DFT results

| Crystal | Symmetry | Case | Functional | Remark | Result |
|---|---|---|---|---|---|
| ZnO | #186 | Mn on Zn's site at the I1 stacking fault on (0001), net charge 0 e | r2SCAN | not checked against measurements | ΔE_seg (site adjacent to the fault plane, nearest position, negative = segregation favored) -0.016 eV; change in fault energy per 1% of sites, estimated for a dilute random solid solution -0.2 mJ/m² |
| AlP | F-43m | As on Al's site at the intrinsic stacking fault on (111), charge 0 | r2SCAN (VASP) | not checked against measurements | ΔE_seg (site adjacent to the fault plane, nearest position, negative = segregation favored) -0.140 eV; change in the fault energy per 1% of sites (of the Al sites, estimated for a dilute random solution) -2.8 mJ/m² |
| SiC | #186 | Pb on Si's site at the stacking fault (4,1) on (0001), 4H, Zhdanov sequence towards the Si face, q = 0 | r2SCAN (VASP) | not checked against measurements | segregation energy E_seg from a hexagonal site in the bulk to the site nearest the stacking-fault plane (negative values indicate attraction) 0.054 eV; segregation energy E_seg for the most favorable site near the fault (referenced to the hexagonal site in the bulk, negative values indicate attraction) 0.001 eV |
| Ir | #225 | Sc on Ir's site at the coherent twin boundary on (111) | RPBE on r2SCAN geometries | not checked against measurements; the reference site may not be converged | ΔE_seg (site adjacent to the fault plane, nearest position, negative = segregation favored) -0.117 eV; minimum segregation energy among sites near the fault, negative if attractive -0.149 eV |
| Ru in place of one Si atom 0.6 Å below the Ni-terminated δ-Ni2Si(100) surface | - | axes b < a < c | BEEF-vdW on rescaled rev-vdW-DF2 geometries | the same calculation in rev-vdW-DF2 missed its lab check on pure metals; reference state: metastable, as a structure with a displaced host atom lies lower | E_seg (vs. equivalent site 3.5 Å deep, negative when this site is preferred) -0.37 eV |
| GaSb | #216 | C on Sb's site at the intrinsic stacking fault on (111), net charge -1 e | r2SCAN | not checked against measurements | dopant segregation energy at the site closest to the fault plane, taken from the side of the polar fault with the lower dopant energy, negative values meaning segregation is favored 0.088 eV; minimum segregation energy over sites near the planar fault, for the side of the polar fault on which the defect has the lower energy, negative if bound to the fault 0.030 eV |
| gallium substituting for a single rhodium atom 0.8 Å beneath the silicon-terminated (011) surface of RhSi in the MnP structure | - | c > a > b cell setting | BEEF-vdW on rescaled rev-vdW-DF2 geometries | the same calculation in rev-vdW-DF2 missed its lab check on pure metals; reference state: a whole plane shifted sideways, so it may depend on the slab's size | E_seg (vs. equivalent site 3.3 Å deep, negative when this site is preferred) -0.54 eV |
| AlN | #216 | Zr on Al's site at the intrinsic stacking fault on (111), net charge +1 e | r2SCAN (VASP) | not checked against measurements; uncertain by about 0.02 eV from the potential step across the fault | dopant segregation energy at the site closest to the fault plane, taken from the side of the polar fault with the lower dopant energy, negative values meaning segregation is favored 0.188 eV; minimum segregation energy over sites near the planar fault, for the side of the polar fault on which the defect has the lower energy, negative if bound to the fault -0.063 eV |
| Al3Sc | #221 | Zr on Sc's site at the coherent twin boundary on (111) | PBEsol on r2SCAN geometries | not checked against measurements; the reference site may not be converged | ΔE_seg (site adjacent to the fault plane, nearest position, negative = segregation favored) 0.079 eV; minimum segregation energy among sites near the fault, negative if attractive 0.036 eV |
| Rh | #225 | V on Rh's site at the intrinsic stacking fault on (111) | PBEsol on r2SCAN geometries | not checked against measurements | ΔE_seg (site adjacent to the fault plane, nearest position, negative = segregation favored) -0.165 eV |
| Nb | Im-3m | P on Nb's site at the coherent twin boundary on (112), after sliding sideways from the ideal structure | PBEsol on r2SCAN geometries | not checked against measurements; the reference site may not be converged | ΔE_seg (site adjacent to the fault plane, nearest position, negative = segregation favored) -0.198 eV; minimum segregation energy among sites near the fault, negative if attractive -0.218 eV |
| CdTe | F-43m | interstitial H at the intrinsic stacking fault on (111), charge +1 | HSE06 on r2SCAN geometries | not checked against measurements | minimum segregation energy over sites in the planar fault, for the side of the polar fault on which the defect has the lower energy, negative if bound to the fault -0.026 eV |
| In substituting for one Si atom in the top layer of the Co/Si-terminated CoSi(100) surface | - | - | BEEF-vdW on rescaled rev-vdW-DF2 geometries | the same calculation in rev-vdW-DF2 missed its lab check on pure metals | E_seg (vs. equivalent site 4.4 Å deep, negative when this site is preferred) -2.07 eV |
| Ag | #225 | Sb on Ag's site at the top of the slip by 1/6[11-2] on (111) | r2SCAN | not checked against measurements | ΔE_seg (site adjacent to the fault plane, nearest position, negative = segregation favored) -0.081 eV; change in fault energy per 1% of sites, estimated for a dilute random solid solution -2.6 mJ/m² |
| GaAs | #216 | Ge on Ga's site at the coherent twin boundary on (111), ortho-twin, in the +1 charge state | PBEsol on rescaled r2SCAN geometries (VASP) | not checked against measurements; uncertain by about 0.005 eV from the potential step across the fault | dopant segregation energy at the site closest to the fault plane, taken from the side of the polar fault with the lower dopant energy, negative values meaning segregation is favored -0.009 eV; minimum segregation energy over sites near the planar fault, for the side of the polar fault on which the defect has the lower energy, negative if bound to the fault -0.008 eV |
| Cu | #225 | interstitial H at the extrinsic stacking fault on (111) | r2SCAN | not checked against measurements | segregation energy at the lowest-energy site in the fault (negative = bound) -0.036 eV |